Simulation summary

Ru(0001), with a quarter layer of O in hcp hollows (2×2), reaction Ru(EtCp)2 → C14H17Ru* + H* (by C-H scission, with the H going to the surface's O; Ru(EtCp)2 = bis(ethylcyclopentadienyl)ruthenium), 1.01 nm² cell
functional: RPBE//r2SCAN+rVV10
remark: r2SCAN+rVV10 missed its lab check on barriers; a higher saddle may lie on the way; crowded by its periodic images; the saddle covers only part of the step
transition-state energy relative to the adsorbed state: 0.86 eV

a-SiO2 with an OH site density of 4.1 sites/nm², inhibitor layer of (dimethylamino)dimethyl(3,3,3-trifluoropropyl)silane (bound by SiMe2(C2H4CF3)(NMe2) + H* → SiC5H10F3* + C2H7N), simulation cell cross-section 1.45 nm²
functional: HSE06-D3(BJ)//r2SCAN+rVV10
remark: r2SCAN+rVV10 missed its lab check on layers' densities and losses; one patch of a glass that a learned potential made; the slab has a lower form
reaction energy per newly adsorbed molecule as the surface density rises from 0 to 0.7 molecules/nm²: -1.28 eV
reaction energy per newly adsorbed molecule as the surface density rises from 0.7 to 1.4 molecules/nm²: -1.12 eV
reaction energy per newly adsorbed molecule as the surface density rises from 1.4 to 2.1 molecules/nm²: -1.10 eV
reaction energy per newly adsorbed molecule as the surface density rises from 2.1 to 2.8 molecules/nm²: -0.58 eV

substitutional N on the O site in amorphous Ga-Zn-O (Ga:Zn = 5:1), relative to half a molecule each of N2 and O2, electron chemical potential at the CBM, O site with original nearest neighbours Ga at 1.80, 1.83 Å and Zn at 2.03 Å
functional: r2SCAN
remark: a learned potential made the glass; not checked against measurements, and a related check on crystals missed; one site in one model
energy required to form the defect in charge state +1: 6.14 eV
energy required to form the defect in charge state -1: 3.65 eV

CuAu-I ordered InGaAs2, V_{In} center, net spin moment: 1 μB for charge 0, 2 μB for charge -1
functional: HISS
remark: one vibration describes it poorly; from an extrapolated curve; such barriers missed their lab check, and real ones can be far lower
classical barrier to electron trapping by the defect in charge state 0, from configuration-coordinate curves: 0.10 eV
ΔE_b for hole capture, q = -1 (classical, from potential energy curves along the configuration coordinate): 0.06 eV

cubic Sc2O3 in Ia-3, P on O's site
functional: HSE06
remark: a further charge may be stable; not checked against measurements
maximum stable charge state: 5 e
lowest stable charge state q: -1 e

wurtzite Al0.75Sc0.25N with Ga on 8.33% of the cation sites, stress-free, one quasi-random Al32Sc12Ga4N48 cell, uniform polarization reversal through the layered hexagonal structure
functional: r2SCAN+rVV10
half of the polarisation reversal 2P_s along the c-axis: 118.1 μC cm⁻²
average displacement of the anions with respect to the cations: 1.111 angstrom
effective anion charge averaged over the switching path: -3.00 e

aqueous [CrO2(O2)(H2O)] complex, roughly trigonal bipyramidal, singlet, ligand bound by 2 O; ligand, in any protonation state: peroxide
functional: ωB97M-V/SMD//B3LYP-D4 with no outer waters
orbital energy of the HOMO: -10.055 eV
LUMO eigenvalue (state may have diffuse character): -1.211 eV
continuum solvation energy: -91.6 kJ mol⁻¹
magnitude of the dipole moment: 7.68 D

H2S precursor or reactant on an unpassivated cubic TaN (100) surface, distorted, 0.65 intact molecules per nm²
functional: RPBE
remark: the same calculation in r2SCAN+rVV10 missed its lab check; the thin slab distorts; the surface is metastable, as it has a lower form; at best metastable, as a reacted form is lower in r2SCAN+rVV10
binding energy to the surface (negative if bound): -0.24 eV

wurtzite Al0.67Sc0.33N with 8.33% La on the cation sublattice, (0001) thin film under +1% biaxial strain, one quasirandom Al28Sc16La4N48 supercell
functional: r2SCAN
remark: not checked against measurements
stiffened longitudinal acoustic velocity along c: 8.06 km/s

polar o-phase (Pca21) Hf0.5Zr0.5O2 (001) film with 12 layers of metal ions and vacuum on both sides, c-axis polarization, alternating hafnium and zirconium planes, uptake of 2 H2O per face, negative face gaining 1 H⁺ from the positive face, both per 26 Å² cell
functional: r2SCAN+rVV10
remark: not checked against measurements; sensitive to the arrangement of H; the k-mesh can miss a band edge
electron affinity from the bulk CBM at the positive polar surface: 1.66 eV
electron affinity χ of the negatively poled surface, referenced to the bulk conduction band minimum: 0.65 eV

Langmuir–Hinshelwood reaction between NH3* and Cl* giving NH2* and HCl* on Mo/N-terminated beta-Mo2N(001)
functional: RPBE//rev-vdW-DF2
remark: not checked against measurements; the program warned about an electronic state
ΔE of reaction with adsorbates at infinite separation: 1.74 eV

wurtzite GaN in P63mc, vacancy of Ga next to interstitial H, charge 0, spin 1, about Cs symmetry, nucleus: Ga with 4 N at 1.89 to 1.98 Å, 4.7 Å from the atom with the most spin
functional: DD-PBE0 on HSE06 geometries
⁶⁹Ga quadrupolar coupling constant C_Q: -19.7 MHz
integrated spin magnetization in the atom's Voronoi volume: 0.002 electrons

aqueous [Zn(C4H4O5)(H2O)5], octahedral, singlet, ligand bound by 1 carboxyl O, protonated at alcohol O; ligand, in any protonation state: L-malate
functional: B3LYP-D4/C-PCM with no outer waters
distance from the Zn center to the coordinated carboxyl oxygen: 2.059 angstrom
shortest Zn–O(aqua) bond length: 2.120 angstrom
longest Zn–OH2 bond length: 2.155 angstrom

gaseous FeOBr⁻, quintet, anion of: bromooxoiron
functional: ωB97X-D3(BJ)
harmonic wavenumber of normal mode 1 of 4 in order of increasing frequency: 118 cm⁻¹
harmonic wavenumber of normal mode 2 of 4 in order of increasing frequency: 120 cm⁻¹
harmonic wavenumber of normal mode 3 of 4 in order of increasing frequency: 237 cm⁻¹
harmonic wavenumber of normal mode 4 of 4 in order of increasing frequency: 873 cm⁻¹

O vacancy with added Cl near the interface of orthorhombic Hf0.5Zr0.5O2(100) on amorphous SiO2, located 0.3 Å inside the orthorhombic Hf0.5Zr0.5O2 layer from interface 1
functional: r2SCAN
remark: one site in one model; includes a wider rearrangement of the stack; not checked against measurements
binding energy (positive if bound) relative to a free Cl atom (Fermi level at the CBM of orthorhombic Hf0.5Zr0.5O2): 2.88 eV

gaseous TiH2Cl2, name: dichlorodihydridotitanium
functional: ωB97X-D3(BJ)
vibrational zero-point energy: 0.408 eV
minimum harmonic frequency ω_min: 105 cm⁻¹
highest vibrational frequency in the harmonic approximation: 1868 cm⁻¹

amorphous Al2O3 with 7.2 OH per nm², reaction [C6H6N]* + WCl5 → Cl* + [C6H6N]WCl4 at a full inhibitor layer of aniline (bound by aniline + OH* → C6H6N* + H2O; 4.5 per nm²), less one molecule per cell,, 1.11 nm² cell, gas at 10 Pa
functional: transition-state theory on HSE06-D3(BJ)//r2SCAN+rVV10
remark: not checked against measurements; its electronic state is in doubt; one patch of a glass that a learned potential made; the slab has a lower form; with estimated vibrations
Arrhenius activation energy for reaction from the adsorbed state (400 °C): 0.63 eV
log k (base 10, k in s⁻¹) for the surface reaction from the adsorbed state at 400 °C: 6.1
base-10 logarithm of the reactive sticking coefficient, 400 °C: -5.6

an interstitial N2 molecule in amorphous In-Zn oxide (In:Zn = 1:5), mean over sites beside voids, Fermi level at the conduction band minimum, against N2 gas
functional: DD-PBE0
remark: a learned potential made the glass; not checked against measurements; without dispersion
energy required to form the defect in charge state 0: 1.91 eV

gas-phase dissociative electron attachment e⁻ + MgEt(NH2) → MgEt + NH2⁻
functional: r2SCAN-D4//ωB97X-D3(BJ)
remark: not checked against measurements
minimum energy thermochemically required for the reaction at 0 K: 2.79 eV

unsupported 2-cation-layer ZrO2 (101) slab cleaved from the tetragonal P42/nmc phase, hkl in the 3.6 × 3.6 × 5.2 Å cell setting, 4 H2O/45 Å² adsorbed on each face
functional: r2SCAN+rVV10
remark: the same calculation in HSE06 missed its lab check; sensitive to the arrangement of H; the k-mesh can miss a band edge
E_vac − E_VBM(bulk) averaged over both surfaces: 6.01 eV

adsorbed CHCHCCCHCH on the Si-terminated (011) facet of IrSi (axes chosen so that b < a < c)
functional: optB88-vdW//rev-vdW-DF2
remark: the same calculation in rev-vdW-DF2 missed its lab check
formation energy relative to CH4(g) and H2(g): 6.88 eV

wurtzite GaN with Li on 4.17% of the cation sites and Hf on 8.33% of the cation sites, stress-free, one quasi-random Ga42Hf4Li2N48 cell
functional: PBEsol
remark: not checked against measurements
lattice parameter a: 3.217 angstrom
unit-cell parameter c: 5.204 angstrom

diamond cubic Si in Fd-3m, Ga on Si's site next to interstitial Fe, charge +1, spin 2, about Cs symmetry, nucleus: Si with 4 Si at 2.35 to 2.36 Å, 4.8 Å from the atom with the most spin, mean of 2 alike
functional: PBEsol on HSE06 geometries
integrated spin magnetization in the atom's Voronoi volume: 0.034 electrons

gaseous Ir(C5Me5)(C2H4)2, name: bis(ethylene)(pentamethylcyclopentadienyl)iridium
functional: ωB97X-D3(BJ)
vibrational zero-point energy: 9.115 eV

Ti on Hf's site in a stack of amorphous HfO2 and amorphous SiO2 between TiN(001) electrodes with 1.7 more O per nm², 2.1 Å from the electrode's outer plane at interface 1 (with the amorphous HfO2), at a site bonded to 1 N + 6 O, 8.6×10¹³ per cm²
functional: LAK
remark: one site in one model
ΔN_Bader of the electrode due to the defect (positive for electrons gained): -0.21
q_B(Ti), the net Bader charge: 2.19 e

CuAl in C2/m, No. 12, V_{Cu} center, Wyckoff site of multiplicity 2 (2/m), cell setting with β = 125°
functional: RPBE + dilute-defect thermodynamics
remark: the same calculation in r2SCAN missed its lab check on diffusion in compounds
effective defect formation energy E_f,eff from the local Arrhenius slope of concentration at 300 °C, stoichiometric compound: 0.59 eV
effective formation energy at 300 °C with 0.2 at.% excess Al: 0.33 eV
effective formation energy at 300 °C with 0.2 at.% excess Cu: 0.76 eV

gas-phase dissociative electron attachment e⁻ + PhCHO → Ph + HCO⁻, parent molecule: benzaldehyde
functional: CCSD(T)//ωB97X-D3(BJ)
remark: not checked against measurements
minimum energy thermochemically required for the reaction at 0 K: 3.91 eV

gaseous ZnH(SMe), name: hydrido(methanethiolato)zinc
functional: ωB97M-V without VV10//ωB97X-D3(BJ)
remark: not checked against measurements
α_iso (static, electronic): 9.22 Å³

β polymorph of Ga2O3 (C2/m) with 9.5×10²⁰ zirconium atoms per cm³ in place of 2.5% of its gallium atoms, neutral dopant in a periodic supercell, site coordinated by 6 O, undoped r2SCAN lattice parameters, without SOC
functional: HSE06 on r2SCAN geometries
remark: this method missed its lab check
computed shift in bandgap energy from the undoped to the doped crystal (host-like band edges): -0.019 eV

zircon-type HfSiO4, nearest-neighbor H_{i}–Al_{Si} pair, charge 0, C1 symmetry, local vibrational mode: the 4th highest of 4, mostly of atoms other than the defect's H, in a phonon gap
functional: r2SCAN
remark: may lie within the host's longitudinal optical band
fraction of the mode's kinetic energy on one O atom 0.98 Å from the defect H atom: 0.58
fraction of the mode's kinetic energy on a nearby Al atom: 0.20
kinetic energy distribution (KED) fraction for the H atom in the defect: 0.07

Pca2₁ ZrO2 with Zn on 3.12% and Mo on 3.12% of the cation sites, zero stress, single Zr30ZnMoO64 SQS, single domain, axis 1 ∥ long axis, axis 3 ∥ P (fluorite reference)
functional: PBEsol
remark: not checked against measurements
piezoelectric stress constant e33: -1.78 C/m2
piezoelectric stress constant e31: -2.35 C/m2
piezoelectric stress constant e32: -2.10 C/m2
piezoelectric stress constant e15: -0.32 C/m2
piezoelectric stress constant e24: 0.76 C/m2

glassy GeS2, reaction Ge-S + H2O → Ge-OH + H-S of one molecule with one Ge-S bond, attack on the Ge of an GeS3 unit at one 2.15 Å bond chosen for a low saddle point, leaving S shared by 2 Ge with a bridging angle of 105°
functional: r2SCAN+rVV10
remark: this method missed its lab check on reaction energies; a learned potential made the glass; the attacked bond doesn't fully break
overall reaction energy from the free gas molecule and guest-free glass to the product (negative if downhill): -0.81 eV